Computed values

LiTl in Pm-3m was studied in r2SCAN, where its density equals 8.57 g/cm³, its energy above competing phases equals -27 meV/atom, its cohesive energy equals 2.08 eV/atom and its states at Fermi level equals 0.33 per eV per atom.